Simulation summary

The etch step (*N)2(*NH)SiF + HF(g) + NH3(g) → (*N)(*NH)SiF2 + *NH + NH3(g) (HF breaking the Si-N back bond (to *N), with NH3 as the proton's relay) on Si3N4 (amorphous, surface F: 4.3 nm⁻², surface NH: 4.3 nm⁻²) (reacting Si: initial d(Si-F) = 1.59 Å, d(Si-N) = 1.69, 1.80, 1.84 Å, 1.84 Å bond broken, 1.16 nm² supercell) was studied in r2SCAN+rVV10 (remark: not checked against measurements; one patch of a glass that a learned potential made; one site of one small amorphous model; the surface is metastable, as it has a lower form), where its combined adsorption energy E_ads of both molecules in the pre-reaction complex (negative if favourable) equals -1.46 eV.
a free-standing (011) slab of polar orthorhombic (Pca21) Hf0.5Zr0.5O2 with 8 cation layers (alternating hafnium and zirconium planes, polar direction c, 1 by 2 cell of area 75 Å² in which the positive face gains 3 F⁻ and the negative face has 3 O replaced by F) was studied in r2SCAN+rVV10 (remark: not checked against measurements; includes the effect of the field from its faces' net charge; the bare film is only metastable; it may have no barrier to the lower form; only metastable), where its per-pair energy of placing charges on the bare film's surfaces by reaction with HF and elimination of H2O (negative means energetically favourable) equals -3.457 eV.
Within transition-state theory on r2SCAN+rVV10, a single silver atom on the (0001) face of zinc (remark: this method missed its lab check on barriers; only a scale, as the barrier is under 3 kT) is found to have a jump rate per path along the easiest diffusion direction at 25 °C of 1.8e+11 s⁻¹, a jump rate per path along the easiest diffusion direction at 100 °C of 2.7e+11 s⁻¹, a jump rate per path along the easiest diffusion direction at 250 °C of 4.1e+11 s⁻¹ and a jump rate per path along the easiest diffusion direction at 400 °C of 5.2e+11 s⁻¹.
Within PBEsol ΔSCF on r2SCAN+rVV10 geometries, an O atom (in BHO; bonded to H and B; accepting an H bond from O, donating an H bond to O) of the adsorbed product of the step O-H* + O-B(OH)2* → (O)2B(OH)* + H2O (earlier: BCl3 binds at O-H and loses Cl as HCl, then H2O replaces the grafted group's Cl with OH, releasing HCl (twice)) on amorphous SiO2 with 4.1 OH per nm² (coverage 0.69 per nm²) (remark: its lab check passed, but had no case like this; one small patch, and a learned potential made the glass; the surface is metastable, as it has a lower form; the product may have lower forms) is found to have an E_B(O 1s) (adsorbate-free surface E_vac = 0, calibrated to one experimental line) of 538.81 eV and a binding energy offset of the oxygen 1s photoemission peak from the substrate's own peak of 0.65 eV.